DFT results

ωB97M-V//PBE0-D3(BJ) gives the gas-phase reaction Bi(OMe)3 + NH3 → Bi(NH2)(OMe)2 + MeOH (remark: not checked against measurements; the barrier from the reactants' complex may be much higher) a single-step enthalpy of the transition state relative to separated reactants at 298 K of 36.7 kJ/mol, a single-step Gibbs energy of the transition state relative to separated reactants at 298 K and 1 bar of 79 kJ/mol, a single-step Gibbs energy of the transition state relative to separated reactants at 500 K and 1 bar of 110 kJ/mol and a single-step Gibbs energy of the transition state relative to separated reactants at 700 K and 1 bar of 141 kJ/mol.
PBE0-D3(BJ) gives the gas-phase reaction V(NiPr2)4 → V(NHiPr)(NiPr2)3 + propene (remark: not checked against measurements) a single-step enthalpy barrier at 298 K of 285.6 kJ/mol and a ΔS‡ (298 K, 1 bar), one step of -4 J/(mol K).
r2SCAN-D4//ωB97X-D3(BJ) gives MoO<sub>2</sub>F<sub>2</sub> + SiH<sub>2</sub>Cl<sub>2</sub> → MoO(SiH<sub>2</sub>ClO)ClF<sub>2</sub> (addition, gas phase) (remark: not checked against measurements) an activation enthalpy at 298 K relative to the separated reactants on the singlet surface of 44.0 kJ/mol.
ωB97M-V//PBE0-D3(BJ) predicts that the gas-phase reaction Ta(NtBu)(NEt2)3 + H2O → Ta(NtBu)(NEt2)2(OH) + HNEt2 (remark: not checked against measurements; the reactants first form a complex; the barrier from the reactants' complex may be much higher) has a single-step enthalpy of the transition state relative to separated reactants at 298 K of -7.6 kJ/mol, a single-step Gibbs energy of the transition state relative to separated reactants at 298 K and 1 bar of 44 kJ/mol, a single-step Gibbs energy of the transition state relative to separated reactants at 500 K and 1 bar of 79 kJ/mol and a single-step Gibbs energy of the transition state relative to separated reactants at 700 K and 1 bar of 112 kJ/mol.
r2SCAN-D4//ωB97X-D3(BJ) predicts that the gas-phase silylation Ru(C2H5)Cp(CO)2 + SiHCl3 → Ru(SiCl3)Cp(CO)2 + C2H6 (remark: not checked against measurements; part of the path wasn't followed, so the barrier may be higher) has an activation enthalpy at 298 K relative to the separated reactants on the singlet surface of 140.0 kJ/mol.
r2SCAN-D4//PBE0-D3(BJ) gives the gas-phase reaction Ru(MeCp)(dmpd) + H2 → Ru(dmpd)H + MeCpH (dmpd: 2,4-dimethylpentadienyl) (remark: not checked against measurements; the saddle lies below the separated products; oxidative addition wasn't searched) a single-step enthalpy of the transition state relative to separated reactants at 298 K of 167.6 kJ/mol.
ωB97M-V//PBE0-D3(BJ) predicts that the gas-phase reaction LaEt3 + NH3 → LaEt2(NH2) + C2H6 (remark: not checked against measurements; the reactants first form a complex; the barrier from the reactants' complex may be much higher) has a single-step enthalpy of the transition state relative to separated reactants at 298 K of -26.3 kJ/mol, a single-step Gibbs energy of the transition state relative to separated reactants at 298 K and 1 bar of 13 kJ/mol, a single-step Gibbs energy of the transition state relative to separated reactants at 500 K and 1 bar of 41 kJ/mol and a single-step Gibbs energy of the transition state relative to separated reactants at 700 K and 1 bar of 68 kJ/mol.
ωB97M-V//ωB97X-D3(BJ) predicts that the gas-phase protolysis Ru(CH3)Cp(CO)2 + CH3OH → Ru(CH3O)Cp(CO)2 + CH4 (remark: this method missed its lab check on activation energies) has an activation enthalpy at 298 K relative to the separated reactants on the singlet surface of 207.7 kJ/mol.
r2SCAN-D4//PBE0-D3(BJ) gives the gas-phase reaction Cu(dmap)2 + HF → CuF(dmap) + Hdmap (dmap: 1-dimethylamino-2-propoxo) (remark: not checked against measurements; the saddle lies below the separated products; the reactants first form a complex; the barrier from the reactants' complex may be much higher) a single-step enthalpy of the transition state relative to separated reactants at 298 K of -62.4 kJ/mol.
PBE0-D3(BJ) predicts that the gas-phase reaction Al(dmap)I2 → Al(CH3)I2 + CH3N(CH3)CH2CHO (dmap: 1-dimethylamino-2-propoxide) (remark: the same calculation in ωB97M-V missed its lab check on main-group barriers; the saddle lies below the separated products) has a single-step activation enthalpy at 298 K of 276.1 kJ/mol and an entropy of activation at 298 K and 1 bar for a single step of 0 J/(mol K).
r2SCAN-D4//ωB97X-D3(BJ) predicts that WOCl<sub>4</sub> + SiH<sub>2</sub>Cl<sub>2</sub> → W(SiH<sub>2</sub>ClO)Cl<sub>5</sub> (addition, gas phase) (remark: not checked against measurements) has an activation enthalpy at 298 K relative to the separated reactants on the singlet surface of 75.2 kJ/mol.
r2SCAN-D4//ωB97X-D3(BJ) gives the protonolysis reaction Al(CH<sub>3</sub>)<sub>3</sub>(g) + CH<sub>3</sub>OH(g) → Al(CH<sub>3</sub>O)(CH<sub>3</sub>)<sub>2</sub>(g) + CH<sub>4</sub>(g) (remark: the same calculation in ωB97M-V missed its lab check on activation energies) an activation enthalpy at 298 K relative to the separated reactants on the singlet surface of -40.3 kJ/mol.
PBE0-D3(BJ)//ωB97X-D3(BJ) gives the gas-phase protolysis Ir(C2H4)2Cp + HCOOH → Ir(C2H4)2(HCOO) + CpH (remark: the same calculation in ωB97M-V missed its lab check on activation energies; the saddle lies below the separated products) an activation enthalpy at 298 K relative to the separated reactants on the singlet surface of 104.6 kJ/mol.
PW6B95-D3(BJ)//ωB97X-D3(BJ) predicts that the reaction CoCl<sub>2</sub>(g) + SiH<sub>4</sub>(g) → Co(SiH<sub>3</sub>)Cl(g) + HCl(g) (remark: not checked against measurements; the saddle lies below the separated products) has an activation enthalpy ΔH‡ at 298 K (quartet pathway, relative to isolated reactants) of 121.1 kJ/mol.
ωB97M-V//PBE0-D3(BJ) gives the gas-phase reaction Ti(vinyl)(NMe2)3 → TiH(NMe2)3 + C2H2 (remark: not checked against measurements) a single-step enthalpy barrier at 298 K of 202.7 kJ/mol, a one-step Gibbs energy of the transition state relative to the reactants at 298 K and 1 bar of 206 kJ/mol, a one-step Gibbs energy of the transition state relative to the reactants at 500 K and 1 bar of 207 kJ/mol and a one-step Gibbs energy of the transition state relative to the reactants at 700 K and 1 bar of 207 kJ/mol.
ωB97M-V//PBE0-D3(BJ) gives the gas-phase reaction MoHBr4 → MoBr3 + HBr (remark: not checked against measurements; unsure, as CCSD(T) disagrees; spin-contaminated; the products need a change of spin) a single-step enthalpy barrier at 298 K of 84.1 kJ/mol, a one-step Gibbs energy of the transition state relative to the reactants at 298 K and 1 bar of 79 kJ/mol, a one-step Gibbs energy of the transition state relative to the reactants at 500 K and 1 bar of 76 kJ/mol and a one-step Gibbs energy of the transition state relative to the reactants at 700 K and 1 bar of 73 kJ/mol.
CCSD(T)//ωB97M-V gives the gas-phase reaction MoHI3 → MoI2 + HI (remark: not checked against measurements; the program warned about an electronic state; the products need a change of spin) a single-step enthalpy barrier at 298 K of 270.5 kJ/mol.
r2SCAN-D4//ωB97X-D3(BJ) predicts that the exchange reaction GeCl<sub>4</sub>(g) + SiH(CH<sub>3</sub>)<sub>3</sub>(g) → GeHCl<sub>3</sub>(g) + SiCl(CH<sub>3</sub>)<sub>3</sub>(g) (remark: not checked against measurements) has an activation enthalpy at 298 K relative to the separated reactants on the singlet surface of 131.0 kJ/mol.
r2SCAN-D4//PBE0-D3(BJ) predicts that the gas-phase reaction Al(N(CH3)2)2(dmap) → Al(CH3N(CH2)CH2CH(CH3)O)(N(CH3)2) + HN(CH3)2 (dmap: 1-dimethylamino-2-propoxide) (remark: the same calculation in ωB97M-V missed its lab check on main-group barriers; the saddle lies below the separated products) has a single-step activation enthalpy at 298 K of 158.5 kJ/mol.
ωB97M-V//PBE0-D3(BJ) predicts that the gas-phase reaction Al(C2H5)2(MeCp) → AlH(C2H5)(MeCp) + C2H4 (remark: this method missed its lab check on main-group barriers) has a single-step activation enthalpy at 298 K of 162.3 kJ/mol.
ωB97M-V//PBE0-D3(BJ) gives the gas-phase reaction W(NEt2)6 + NH3 → W(NH2)(NEt2)5 + HNEt2 (remark: not checked against measurements; the barrier from the reactants' complex may be much higher) a single-step enthalpy of the transition state relative to separated reactants at 298 K of 277.9 kJ/mol, a single-step Gibbs energy of the transition state relative to separated reactants at 298 K and 1 bar of 331 kJ/mol, a single-step Gibbs energy of the transition state relative to separated reactants at 500 K and 1 bar of 365 kJ/mol and a single-step Gibbs energy of the transition state relative to separated reactants at 700 K and 1 bar of 398 kJ/mol.
PBE0-D3(BJ) predicts that the gas-phase reaction Mo(N(CH3)2)4 → MoH(N(CH3)2)3 + CH3NCH2 (remark: the same calculation in ωB97M-V missed its lab check on main-group barriers; the saddle lies below the separated products; the products need a change of spin) has a single-step activation enthalpy at 298 K of 120.5 kJ/mol and an entropy of activation at 298 K and 1 bar for a single step of 6 J/(mol K).
r2SCAN-D4//ωB97X-D3(BJ) (ωB97X-V for some structures) gives the gas-phase reaction Ru(cymene) + Si(OH)4 → RuH(OSi(OH)3)(cymene) (second reactant: a molecular model of a silanol, in a model with no Si-H; surface modeled: silica; cymene: p-cymene) (remark: not checked against measurements; another of the model's groups binds in the highest saddle, which may lie too low) an activation enthalpy at 298 K relative to the separated reactants on the singlet surface of -59.1 kJ/mol.
optB88-vdW//ωB97M-V predicts that the gas-phase reaction AlH2F → AlF + H2 (remark: the same calculation in ωB97M-V missed its lab check on main-group barriers) has a single-step activation enthalpy at 298 K of 311.9 kJ/mol.